Simulation summary

rhombohedral CrBiTe2 (R-3m); optPBE-vdW; density of states within about 0.4 eV of the Fermi energy 0.397 states/eV per atom; maximum spin magnetic moment on a single atom 2.920 μB
tetragonal Ir3Co (I4/mmm), +2% uniaxial deformation along [001], cell otherwise fixed; LDA (remark: doubtful); magnetocrystalline anisotropy energy E_MCA (positive favors an easy axis) -0.101 meV/atom; K_u -1.225 MJ/m³; orbital moment of the most magnetic element 0.000 μB; E(ε) − E(0) 9.832 meV/atom; σ (uniaxial, tension positive) 11.38 GPa
HfTiAg (I4mm); GGA-PBEsol; C13 109.2 GPa; C33 157.2 GPa; C44 77.02 GPa; Poisson's ratio (Hill) 0.315; longitudinal wave velocity of the polycrystalline aggregate 4.383 km/s; aggregate shear-wave velocity V_S 2.279 km/s
trigonal Hf2Zr2S7Se (P3m1); rev-vdW-DF2; enthalpy of formation -1.67 eV per atom
triclinic Cu2CdSnS3Se (P1); r²SCAN; total energy with respect to the Cm configuration with 67% unlike-atom pairs 4.030 meV/atom
W2CoPt9 (P4/mmm); PBEsol+SOC; density of states within about 0.4 eV of the Fermi energy 1.076 states/eV per atom; maximum spin magnetic moment on a single atom 1.843 μB; magnitude of the largest atomic orbital magnetic moment 0.100 μB
rhombohedral Nb4W2CoCu (R-3m); GGA-PBEsol; aggregate shear-wave velocity V_S 2.478 km/s; Θ_D (elastic) 332.3 K
tetragonal BaPt2P (I4_1/amd), biaxial ε_∥ = +4.5%, (110) plane; GGA-PBEsol; density of states within about 0.2 eV of the Fermi energy 0.325 states/eV per atom; E(ε) − E(0) 34.67 meV/atom; ⟨σ_∥⟩ (tension positive) 4.892 GPa
orthorhombic CoPdCu (Imm2); MACE-MPA-0 (machine-learned potential); enthalpy of formation 0.08 eV per atom
cubic HfMnAuRh (F-43m); PET-OMat-S (machine-learned potential); C11 135.2 GPa; C12 149.3 GPa; C44 44.55 GPa
orthorhombic Cd4MgHgSe4Te2 (Pmm2), external pressure of 4.5 GPa; r2SCAN0+SOC; average volume per atom 27.9 Å³/atom
monoclinic CuNCO (P2_1/m), biaxial ε_∥ = +1.5%, (001) plane; rev-vdW-DF2; theoretical lowest direct bandgap 3.076 eV